single substitutional Co impurity in the surface plane of Al(111) by rev-vdW-DF2 (remark: this method missed its lab check on pure metals; a lower magnetic state may have been missed) -> energy change on replacing one Al with Co (solid Al and ferromagnetic solid Co reservoirs) -0.22 eV
low-density a-InGaZnO4 model with ρ = 5.53 g·cm⁻³, O atom (bonded to 2 Ga and 1 Zn; 3.71 Å from the defect) at interstitial H (charge +1; as a hydroxyl; nearest metals In at 2.5 Å, Zn at 2.6 Å, In at 2.6 Å, Zn at 2.7 Å and Ga at 2.9 Å) by HSE06 on r²SCAN geometries (remark: such values missed their lab check; a learned potential made the glass; includes a lasting rearrangement of the glass) -> C_Q (e²qQ/h) of ¹⁷O 4.97 MHz